1. C12H8FeN2 (P21/m): r2SCAN+rVV10 n(N 2p) per atom summed over filled states 3.5, normalized first moment of the occupied N 2p projected density of states about the VBM -3.90 eV, n(H 1s) per atom summed over filled states 0.7, normalized first moment of the occupied H 1s projected density of states about the VBM -6.75 eV, n(Fe 3d) per atom summed over filled states 6.7, normalized first moment of the occupied Fe 3d projected density of states about the VBM -0.61 eV